Simulation summary

| Compound | System | Theory | Remark | C 1s XPS chemical shift vs. gas-phase In(CH3)3 (C bonded to 3 H and In) [eV] |
|---|---|---|---|---|
| amorphous SiO2 surface with OH at an areal density of 4.1 nm⁻² | C atom (bonded to 3 H and In; C-In 2.18 Å; one of 2 alike) of intact adsorbed InMe3, coverage 0.69 per nm² | HSE06 ΔSCF on r²SCAN+rVV10 geometries | not checked against measurements; one small patch, and a learned potential made the glass; the surface is metastable, as it has a lower form | -0.34 |